| compound | system | functional | remark | BE(Hf 4f7/2) relative to E_vac of the surface prior to adsorption (single-line experimental calibration) [eV] |
|---|---|---|---|---|
| clean (001)-oriented monoclinic HfO2 surface | surface Hf atom (bonded to 6 O; 0.9 Å below the adsorbate-free surface's top heavy atom) beside reacted SiMe3(NHSiMe3) (split into C3H10NSi (on Hf) and C3H9Si (on O)), coverage 0.95 per nm² | HSE06 ΔSCF on r2SCAN+rVV10 geometries | its lab check passed, but had no case like this; the surface is metastable, as it has a lower form; its calibration, in a metal, may not carry over; other products may be lower; less sure for a transition metal in a compound | 21.95 |